Calculated properties

low-density non-crystalline InGaZnO4 (mass density 4.75 g/cm³), O atom (bonded to 1 In, 1 Ga and 1 Zn; 2.42 Å from the defect) at an O vacancy holding two H (charge +2; as one H on metal and a hydroxyl; the missing O was bonded to 2 In, 1 Ga and 1 Zn; nearest metals Zn at 2.0 Å, Ga at 2.1 Å, In at 2.6 Å, In at 2.7 Å and Ga at 3.3 Å) | LAK on r2SCAN geometries (remark: such values missed their lab check; a learned potential made the glass) | ¹⁷O quadrupole coupling constant (C_Q): 4.35 MHz
amorphous In-Ga-Zn-O (In:Ga:Zn = 2:1:1), O atom (bonded to 4 In; to 2 In and 1 Ga without the defect; 2.58 Å from the defect) at interstitial H (charge -1; as H on metal; nearest metals Ga at 1.5 Å, In at 2.3 Å, In at 2.9 Å, In at 3.1 Å and In at 3.3 Å) | r²SCAN (remark: such values missed their lab check; a learned potential made the glass; usually not the lowest form at this charge; includes a lasting rearrangement of the glass) | ¹⁷O quadrupole coupling constant (C_Q): 1.97 MHz | EFG tensor asymmetry: 0.81
amorphous GaZnO_x (Ga/Zn = 5/1), O atom (bonded to 3 Ga; 3.77 Å from the defect) at interstitial H (charge -1; as H on metal; nearest metals Ga at 1.7 Å, Ga at 2.0 Å, Ga at 2.2 Å, Ga at 2.7 Å and Ga at 2.9 Å) | r²SCAN (remark: such values missed their lab check; a learned potential made the glass; usually not the lowest form at this charge) | ¹⁷O quadrupole coupling constant (C_Q): 5.28 MHz | EFG tensor asymmetry: 0.30
amorphous In-Ga oxide (In:Ga = 1:1), O atom (bonded to 4 In; 3.04 Å from the defect) at an O vacancy (charge +2; the missing O was bonded to 3 In; nearest metals In at 1.9 Å, In at 2.3 Å, In at 2.4 Å, In at 3.1 Å and Ga at 3.2 Å) | r²SCAN (remark: such values missed their lab check; a learned potential made the glass) | ¹⁷O quadrupole coupling constant (C_Q): 1.53 MHz | EFG tensor asymmetry: 0.68
amorphous In-Ga oxide (In:Ga = 2:1), O atom (bonded to 3 In and 1 Ga at 2.04 to 2.24 Å), defect-free, quenched sample 2 | r2SCAN with semicore states (remark: such values missed their lab check; a learned potential made the glass; the sign means little, as η is near 1) | ¹⁷O quadrupole coupling constant (C_Q): 2.29 MHz
amorphous In-Ga-Zn-O (In:Ga:Zn = 2:1:2), O atom (of a hydroxyl; neighbours Ga at 2.00 Å (which has 5 O), In at 2.22 Å (6 O), In at 2.26 Å (5 O); H at 0.983 Å; 0.98 Å from the defect) at interstitial H (charge -1; as a hydroxyl; nearest metals Ga at 2.3 Å, In at 2.4 Å, Zn at 2.7 Å, In at 2.7 Å and Zn at 2.8 Å) | r²SCAN (remark: such values missed their lab check; a learned potential made the glass; it may ionize in a larger cell; metals trap two of the electrons, and in HSE06 such forms are almost never as stable as charge +1) | ¹⁷O quadrupole coupling constant (C_Q): -5.08 MHz | EFG tensor asymmetry: 0.23
amorphous In-Ga oxide (In:Ga = 1:2), O atom (neighbours Ga at 1.83 Å (which has 4 O), Ga at 1.98 Å (4 O), In at 2.08 Å (6 O); 3.77 Å from the defect) at interstitial H (charge -1; as H on metal; nearest metals Ga at 1.8 Å, In at 1.9 Å, In at 2.7 Å, Ga at 2.9 Å and Ga at 3.4 Å) | LAK on r2SCAN geometries (remark: such values missed their lab check; a learned potential made the glass; usually not the lowest form at this charge) | ¹⁷O quadrupole coupling constant (C_Q): 5.10 MHz | EFG tensor asymmetry: 0.73
amorphous In-Ga-Zn oxide (In:Ga:Zn = 1:2:1), O atom (bonded to 2 In and 1 Ga; 3.92 Å from the defect) at interstitial H (charge +1; as a hydroxyl; nearest metals Ga at 2.4 Å, Zn at 2.7 Å, In at 2.7 Å, Ga at 2.8 Å and In at 3.0 Å) | r²SCAN (remark: such values missed their lab check; a learned potential made the glass) | ¹⁷O quadrupole coupling constant (C_Q): 5.14 MHz | EFG tensor asymmetry: 0.63
amorphous InZnO_x (In/Zn = 1/3), O atom (bonded to 2 In and 2 Zn at 2.00 to 2.16 Å), defect-free, melt-quenched sample 1 | LAK on r2SCAN geometries (remark: such values missed their lab check; a learned potential made the glass) | ¹⁷O quadrupole coupling constant (C_Q): -1.12 MHz
amorphous In-Ga-Zn-O (In:Ga:Zn = 3:2:1), O atom (bonded to 2 Ga and 1 Zn at 1.79 to 2.06 Å), defect-free, melt-quenched sample 2 | r²SCAN (remark: such values missed their lab check; a learned potential made the glass) | ¹⁷O quadrupole coupling constant (C_Q): 4.02 MHz | EFG tensor asymmetry: 0.89
amorphous In-Ga-Zn-O (In:Ga:Zn = 5:1:6), O atom (bonded to 1 Ga and 3 Zn; 3.50 Å from the defect) at an O vacancy (charge 0; the missing O was bonded to 2 In and 2 Zn; nearest metals In at 1.6 Å, Zn at 1.8 Å, Zn at 2.1 Å, In at 2.3 Å and Ga at 3.7 Å) | r²SCAN (remark: such values missed their lab check; a learned potential made the glass) | ¹⁷O quadrupole coupling constant (C_Q): -2.36 MHz | EFG tensor asymmetry: 0.73
amorphous In-Ga-Zn-O (In:Ga:Zn = 4:2:3), O atom (bonded to 2 In, 1 Ga and 1 Zn; 3.81 Å from the defect) at an O vacancy (charge 0; the missing O was bonded to 3 In and 1 Zn; nearest metals Zn at 1.8 Å, In at 2.1 Å, In at 2.6 Å, In at 2.7 Å and Ga at 3.1 Å) | LAK on r2SCAN geometries (remark: such values missed their lab check; a learned potential made the glass) | ¹⁷O quadrupole coupling constant (C_Q): 1.50 MHz
amorphous In-Ga-Zn-O (In:Ga:Zn = 1:4:1), O atom (bonded to 2 Ga and 1 Zn; to 1 In, 1 Ga and 2 Zn without the defect; 3.51 Å from the defect) at an O vacancy holding one H (charge +1; as H on metal; the missing O was bonded to 1 In and 2 Ga; nearest metals Zn at 2.0 Å, In at 2.3 Å, Ga at 2.7 Å, Ga at 3.1 Å and Ga at 3.4 Å) | r²SCAN (remark: such values missed their lab check; a learned potential made the glass; includes a lasting rearrangement of the glass) | ¹⁷O quadrupole coupling constant (C_Q): -5.87 MHz | EFG tensor asymmetry: 0.87
amorphous In-Ga-Zn-O (In:Ga:Zn = 3:1:2), O atom (bonded to 1 In and 2 Ga at 1.85 to 2.06 Å), defect-free, melt-quenched sample 3 | r²SCAN (remark: such values missed their lab check; a learned potential made the glass) | ¹⁷O quadrupole coupling constant (C_Q): 4.63 MHz | EFG tensor asymmetry: 0.12
amorphous In-Ga-Zn-O (In:Ga:Zn = 1:3:2), O atom (bonded to 2 Ga and 2 Zn; 3.79 Å from the defect) at an O vacancy holding one H (charge -1; as H on metal; the missing O was bonded to 3 Ga; nearest metals Ga at 1.4 Å, In at 2.1 Å, Zn at 2.4 Å, Ga at 3.3 Å and Ga at 3.4 Å) | HSE06 on r2SCAN geometries (remark: such values missed their lab check; a learned potential made the glass; metals trap two of the electrons, and in HSE06 such forms are almost never as stable as charge +1) | ¹⁷O quadrupole coupling constant (C_Q): -2.48 MHz
amorphous InGaO_x (In/Ga = 1/5), O atom (bonded to 2 In and 1 Ga; to 2 In and 2 Ga without the defect; 2.93 Å from the defect) at an O vacancy (charge 0; the missing O was bonded to 4 Ga; nearest metals Ga at 1.3 Å, Ga at 1.6 Å, Ga at 2.3 Å, Ga at 2.3 Å and Ga at 3.4 Å) | HSE06 on r2SCAN geometries (remark: such values missed their lab check; a learned potential made the glass) | ¹⁷O quadrupole coupling constant (C_Q): 3.38 MHz
amorphous Ga-Zn oxide (Ga:Zn = 1:1), O atom (bonded to 1 Ga and 2 Zn at 1.77 to 2.06 Å), defect-free, quenched sample 2 | r2SCAN with semicore states (remark: such values missed their lab check; a learned potential made the glass) | ¹⁷O quadrupole coupling constant (C_Q): -4.42 MHz
Ga2O3 (amorphous), O atom (bonded to 3 Ga at 1.81 to 2.05 Å), defect-free, melt-quenched sample 3 | r²SCAN (remark: such values missed their lab check; a learned potential made the glass) | ¹⁷O quadrupole coupling constant (C_Q): 4.93 MHz | EFG tensor asymmetry: 0.30
amorphous GaZnO_x (Ga/Zn = 1/2), O atom (bonded to 1 Ga and 2 Zn; 3.99 Å from the defect) at interstitial H (charge +1; as a hydroxyl; nearest metals Zn at 2.3 Å, Ga at 2.4 Å, Ga at 2.8 Å, Zn at 3.0 Å and Zn at 3.1 Å) | LAK on r2SCAN geometries (remark: such values missed their lab check; a learned potential made the glass; includes a lasting rearrangement of the glass) | ¹⁷O quadrupole coupling constant (C_Q): 4.73 MHz
amorphous In-Ga-Zn-O (In:Ga:Zn = 2:3:1), O atom (bonded to 2 In, 1 Ga and 1 Zn at 1.88 to 2.28 Å), defect-free, melt-quenched sample 2 | r²SCAN (remark: such values missed their lab check; a learned potential made the glass) | ¹⁷O quadrupole coupling constant (C_Q): -3.02 MHz | EFG tensor asymmetry: 0.37
amorphous InZnO_x (In/Zn = 1/1), O atom (bonded to 3 In and 1 Zn; 2.43 Å from the defect) at an O vacancy holding one H (charge +1; as H on metal; the missing O was bonded to 3 In and 1 Zn; nearest metals In at 2.0 Å, In at 2.3 Å, In at 2.5 Å, Zn at 2.6 Å and Zn at 2.6 Å) | HSE06 on r2SCAN geometries (remark: such values missed their lab check; a learned potential made the glass) | ¹⁷O quadrupole coupling constant (C_Q): -2.83 MHz
amorphous In-Ga-Zn-O (In:Ga:Zn = 1:1:2), O atom (bonded to 2 In and 2 Zn; 2.51 Å from the defect) at an O vacancy (charge +2; the missing O was bonded to 1 In and 3 Zn; nearest metals Zn at 2.0 Å, Zn at 2.0 Å, Zn at 2.3 Å, In at 2.4 Å and In at 3.3 Å) | HSE06 on r2SCAN geometries (remark: such values missed their lab check; a learned potential made the glass; includes a lasting rearrangement of the glass) | ¹⁷O quadrupole coupling constant (C_Q): 1.98 MHz
amorphous In-Ga-Zn-O (In:Ga:Zn = 2:1:3), O atom (neighbours Ga at 1.89 Å (which has 4 O), In at 2.14 Å (5 O), In at 2.24 Å (5 O), In at 2.32 Å (5 O); 2.71 Å from the defect) at interstitial H (charge -1; as H on metal; nearest metals Ga at 1.7 Å, Zn at 2.0 Å, Zn at 2.4 Å, Zn at 2.8 Å and Zn at 3.2 Å) | r²SCAN (remark: such values missed their lab check; a learned potential made the glass; usually not the lowest form at this charge; the sign means little, as η is near 1) | ¹⁷O quadrupole coupling constant (C_Q): 1.83 MHz | EFG tensor asymmetry: 1
amorphous GaZnO_x (Ga/Zn = 1/5), O atom (bonded to 1 Ga and 2 Zn; 3.18 Å from the defect) at an O vacancy holding one H (charge +1; as H on metal; the missing O was bonded to 1 Ga and 3 Zn; nearest metals Zn at 1.5 Å, Zn at 2.1 Å, Zn at 2.1 Å, Ga at 2.4 Å and Zn at 3.4 Å) | r²SCAN (remark: such values missed their lab check; a learned potential made the glass) | ¹⁷O quadrupole coupling constant (C_Q): 5.56 MHz | EFG tensor asymmetry: 0.36